formula, space group, system, functional, remark, result
rhombohedral In4AuSb, R-3m, -, DFT-PBEsol, without LO-TO splitting, top optical phonon 129 cm-1
tetragonal GaPt2Ti3, P4/mmm, "neutral Pt vacancy (V_Pt), 24-atom supercell, referenced to the pure elements", DFT-r2SCAN, -, defect formation energy 3.3 eV
Ruddlesden–Popper Sr3Ti2O7, I4/mmm, "Re substituting for Sr (9-fold site), 1 in 12", BLYP, -, net spin moment of the cell 1.009 μB; largest spin moment on one atom 0.847 μB
monoclinic ZnCa2NAs (100), P21/m, slab thickness = 6.3 Å, DFT-PBEsol, -, ionization energy 2.4 eV
Pd9Sn2Bi, P4/mmm, "neutral Sn-on-Pd antisite (site 3 of 4), 24-atom cell, from the pure elements", r2SCAN+SOC, -, defect formation energy 1.8 eV
monoclinic HgNa2F4, C2/m, -, DFT-PBEsol, -, static permittivity 7
ReMoTiS6, -, 2D slab, r2SCAN+SOC, -, work function 5.6 eV
tetragonal Mo3Ti5 (110), P4/mmm, slab thickness = 9.0 Å, DFT (LDA), -, density of states within about 0.2 eV of the Fermi level 1.446 states/eV per atom
Ta4Al2CN, P-3m1, "(11-20) surface, 6.0 Å film", DFT-HSE06, doubtful: it includes the strain energy of another functional's geometry, surface energy 2.7 J/m2
orthorhombic Mn2SeSO8, Amm2, -, DFT-r2SCAN, -, volume 13 Å³/atom
orthorhombic CuNiRuTa, Pmmm, "Pd replacing Cu (Pd_Cu), 1 out of 8", HISS, -, density of states within about 0.4 eV of the Fermi level 0.169 states/eV per atom
cubic AlFeMnNb, F-43m, -, PBEsol+DMFT, -, largest lasting moment of a d shell in the paramagnet 0.781 μB; largest instantaneous moment of a d shell 1.998 μB; mass enhancement of the quasiparticles 1.619